Simulation summary

crystal; symmetry; theory; result
Rh2Zn2B; P4/mbm; DFT (r2SCAN); "main component Vzz of the EFG tensor at B 2.55 ×10²¹ V/m²; EFG asymmetry (B) 0.00; magnitude of e²qQ/h at the B site 2.50 MHz; maximum boron nuclear quadrupole resonance (NQR) frequency 1.25 MHz"
CaGa4O8Pb; Imm2; DFT (r2SCAN); "main component Vzz of the EFG tensor at Ga -1.98 ×10²¹ V/m²; EFG asymmetry (Ga) 0.49; magnitude of e²qQ/h at the Ga site 8.18 MHz; maximum gallium nuclear quadrupole resonance (NQR) frequency 4.25 MHz"